Formula & Symmetry & Method & Result & observed \\
\hline
aluminium sulfide & Cc, #9 & HSE06 & calculated smallest direct gap 4.05 eV; calculated SOC-corrected band gap 3.98 eV & Al2S3 (α, P61): band gap = 4.1 eV (300 K) \\
Fe3Ni & Fm-3m, #225 & r2SCAN & n(Fe 3d) per atom summed over filled states 6.7; mean energy of the filled iron 3d states measured from the Fermi level -2.99 eV; n(Ni 3d) per atom summed over filled states 8.7; mean energy of the filled nickel 3d states measured from the Fermi level -3.21 eV & - \\
BaCeCl5 & C2/c, #15 & r2SCAN+U & spin splitting between the valence band edges 1.39 eV; energy of the other spin channel's band edge above the conduction band minimum 0.87 eV & - \\
Ba2CuCl6 & P21/c, #14 & r2SCAN+rVV10 shifted to the HSE06 gap & direct absorption edge (α = 1 μm⁻¹) 3.03 eV; calculated absorption threshold measured from the band-gap energy 0.15 eV; direct absorption edge (α = 10 μm⁻¹) 3.09 eV; absorption coefficient at 589 nm from direct transitions 0.00 per μm; η_max of an ideal 0.5 μm thick solar cell (direct transitions only) 2.1 % & - \\